Calculations on RhNaS$_{2}$ (P$\bar{3}$m1, No. 164) with DFT (r2SCAN) yield an E$_{form}$ of -0.96 eV/atom.
With DFT (PBEsol), we obtain for Al$_{3}$GaIn$_{3}$P$_{7}$ (R3m, No. 160) (+2% (0001) biaxial strain) a calculated smallest valence-to-conduction band gap at the same k-point of 0.904 eV.
Calculations on Hf$_{2}$ScAs (Cmcm, No. 63) with r2SCAN+D3(BJ) yield a density of states N(E) averaged over approximately E$_{F}$ ± 0.2 eV of 0.846 states/eV per atom.
Calculations on AgNCO (Pm) with r2SCAN+D3(BJ) yield a calculated energy band gap of 2.07 eV.
With DFT (r2SCAN), we obtain for Ta2Al3 (Cmcm) a density of states N(E) averaged over approximately E$_{F}$ ± 0.2 eV of 0.551 states/eV per atom.
With rev-vdW-DF2, we obtain for Mo$_{2}$SnS$_{5}$Te (P3m1, No. 156) an E$_{form}$ of -0.55 eV/atom.
Calculations on CoIr$_{2}$Fe (Pmmn, No. 59) with PBEsol+DMFT yield a largest lasting magnetic moment of any d shell in the paramagnetic regime of 1.275 μ_B, a highest instantaneous on-site magnetic moment of the d electrons of 2.140 μ_B and a quasiparticle mass renormalisation of 2.045.
Calculations on MnFePtPd (Imm2) (on the lattice of MnFePtNi) with DFT (PBEsol) yield a mean nearest-neighbour (NN) spacing of 2.561 angstrom and an avg. NN distance at the Pd site (12 neighbors) of 2.575 angstrom.
With vdW-DF-C09, we obtain for TiPbLa$_{2}$O$_{6}$ (R3, No. 146) (remark: doubtful: it includes the strain energy of another functional's geometry) an E$_{form}$ of -3.15 eV/atom.
Calculations on CrCdKBr$_{6}$ (P312, No. 149) (+1% (0001) biaxial strain) with DD-PBE0 yield a net magnetic moment μ of 0.33 μB per atom.
Calculations on KSbTe$_{2}$ (R3m, No. 160) (with the lattice vectors of RbSbTe$_{2}$) with DFT (r2SCAN) yield a polycrystalline shear modulus in the Voigt-Reuss-Hill approximation of 13.61 GPa, a VRH Young's modulus of 33.92 GPa, a stiffness matrix element C11 of 44.81 GPa, a stiffness matrix element C12 of 13.14 GPa and a stiffness matrix element C13 of 10.98 GPa.
Calculations on GaCo$_{2}$YCa (Imm2, No. 44) with DFT (PBEsol) yield an E$_{form}$ of -0.24 eV/atom.